1. m-HfO2, substitutional P on the Hf site, charge 0, spin 1/2, about C1 symmetry, nucleus: P with 3 O at 1.57 to 1.59 Å, part of the defect and with the most spin: PBEsol on HSE06 geometries (remark: this charge is never the stable one; the isotropic part lacks core polarization; in a test radical the isotropic part was over 25% off the all-electron value) isotropic component of the phosphorus-31 hyperfine tensor 3121 MHz, axial hyperfine parameter b of phosphorus-31 (with A∥ = a + 2b) 164 MHz